Computed values

Task: estimate the r²SCAN result for Cu$_{3}$Co [Pm$\bar{3}$m, no. 221].
Answer: magnetic moment 0.4 μB per atom

Task: estimate the PBEsol+SOC result for Co$_{5}$Zr [Cmmm, no. 65].
Answer: magnetic moment 0.9 μB per atom

Q: What does HSE06 give for U2BiN2 [I4/mmm] (+1.6% biaxial strain in the (001) plane)?
A: The magnetic moment is 0.7 μB per atom.

Q: What does v2-sregTM give for GaFe [Pm$\bar{3}$m, no. 221]?
A: The magnetic moment is 0.3 μB per atom.

Task: estimate the GGA-PBEsol result for Au5Ni2 [I4/mmm] (at 2 GPa) (remark: doubtful).
Answer: magnetic moment 0.1 μB per atom

Task: estimate the vdW-DF result for NiBa$_{3}$O$_{4}$ [R$\bar{3}$c, no. 167] (biaxial ε$_{∥}$ = -0.5%, (0001) plane).
Answer: magnetic moment 0.2 μB per atom

Q: What does r2SCAN+SOC give for HoSb$_{2}$O$_{4}$Cl [P4/mmm, no. 123]?
A: The magnetic moment is 0.5 μB per atom.

Q: What does MN12-SX give for CoRhCl6 [R-3] (at 12 GPa)?
A: The magnetic moment is 0.0 μB per atom.